DFT results

Calculations on Bi2 Ge2 Te5 [P3m1] with vdW-DF-cx yield a calculated band gap of a free layer of 0.14 eV.

With r²SCAN, we obtain for Cu1 La1 Sb2 [P4/nmm] (spin-restricted) a density of 7.37 g/cm³, a cohesive energy of 4.06 eV/atom and a states at Fermi level of 0.354 per eV per atom.

Measurements on NaF (NaCl structure, Fm-3m) find a band gap of 11.6 eV. With HSE, we obtain for NaF [Pm-3m] a calculated least direct gap of 8.68 eV.

With r²SCAN, we obtain for N2 Si1 V1 [R-3m] a shear modulus of 228 GPa and a Young's modulus of 533 GPa.